C<sub>15</sub>H<sub>13</sub>NO<sub>4</sub> (P-1) / hybrid DFT (HSE06) / calculated energy gap: 3.51 eV
HgTlNa<sub>2</sub>F<sub>8</sub> (P-1) / DFT (r2SCAN) / calculated energy gap: 0.98 eV
AlInK<sub>2</sub>Se<sub>4</sub> (I-4) / hybrid DFT (HSE06) / calculated energy gap: 2.86 eV
NiCO4 (P21) / hybrid DFT (HSE06) / calculated energy gap: 3.48 eV
Co<sub>3</sub>Ca<sub>5</sub>Si<sub>4</sub>O<sub>16</sub> (P-1) / hybrid DFT (HSE06) / calculated energy gap: 4.58 eV
ZnRuCoTi (P4mm) / DFT (r2SCAN) / calculated energy gap: 0.00 eV
Cs<sub>2</sub>NaMnC<sub>6</sub>N<sub>6</sub> (P2<sub>1</sub>/c) / hybrid DFT (HSE06) / calculated energy gap: 2.58 eV
GaPd<sub>4</sub>La<sub>2</sub>P<sub>3</sub> (P-4m2) / hybrid DFT (HSE06) / calculated energy gap: 0.00 eV